crystal	space group	functional	effective valence band density of states (300 K) [cm^-3]	splitting between the top valence band and the next same-spin band [eV]	energy distance to the opposite-spin VBM [eV]
Cl4 Cs2 I2 Nb1	I4/mmm	r²SCAN+rVV10	2.3e+19	1.92	1.51
Ca1 Co2 O12 Si4	C2	r²SCAN+U	1.5e+20	0.23	0.10
Cr1 Mn1 O24 P6 Ti3	P1	r²SCAN+U	5.8e+20	0.01	0.16
Ni2Mn3Sb(PO4)6	P1	r²SCAN+U	7.7e+19	0.27	0.36
In2UBr4Cl2	C2/m	r²SCAN+U	1.2e+20	0.01	0.33
Br6 Cr1 Tl3	P2₁/c	r²SCAN+U+rVV10	4e+19	0.00	0.02
Cu3 O14 P4	P1̄	r2SCAN	5e+20	0.05	0.03
Fe1 Rb4 S4	P4₂/nmc	r²SCAN+rVV10	2e+20	0.00	0.35
Co1 Er2 O14 S2 Te2	P1̄	r²SCAN+U	6e+20	0.08	0.03
C2H18CoN2O12S2	P-1	r²SCAN+U+rVV10	8.3e+20	0.25	0.48
V3O4F2	C2/m	r²SCAN+U	1.6e+20	0.01	0.41
Cr2 In1 Na3 O6	C2/m	r²SCAN+U	3.5e+20	0.00	1.13
Ca1 Na2 O4 U1	P2/m	r²SCAN+U	5.9e+20	0.51	2.81
Ba4 Cr1 O12 Sn3	Im3̄m	r²SCAN+U	1.5e+20	0.00	0.37
In2UBr4F2	C2/m	r²SCAN+rVV10	5.8e+20	0.12	0.77
NpH3	Cmc21	r2SCAN	1.7e+21	0.00	0.05